Simulation summary

When monoclinic In4BAs3Sb2 (Cm) is calculated with MACE-MPA-0 (machine-learned potential), the bulk modulus B0 is 51 GPa.
When tetragonal In4NPAs2 (P-4m2) is calculated with r²SCAN, the bulk modulus B0 is 73 GPa.